DFT results

* Mg2LaCu (F-43m): MACE-MPA-0 (machine-learned potential) softest optical mode frequency at q = 0 (negative if unstable) 66.08 cm^-1
* GaCu2Zn4 (I4/mmm, no. 139): GGA-PBEsol softest optical mode frequency at q = 0 (negative if unstable) -56.98 cm^-1